Calculated properties

Formula; Symmetry; Case; Method; Result; expt.
cubic ordered Na0.75Li0.25H; Pm-3m, no. 221; -; PBEsol+D3(BJ); theoretical band gap Eg 3.47 eV; -
orthorhombic CaCdZn2O4; Amm2, no. 38; -; PBEsol; conduction-band effective mass 0.20 m₀; -
In; I4/mmm; (100) surface, 6.7 Å film; r²SCAN; vacuum work function 4.18 eV; In (tetragonal, I4/mmm): work function = 4.12 eV
trigonal CoPd; P-3m1, no. 164; -; vdW-DF2; net magnetization 1.02 Bohr magnetons per atom; CoPd (Fm-3m): saturation moment per atom = 1.16 μB (extrapolated to 0 K and infinite field, magnetic induction)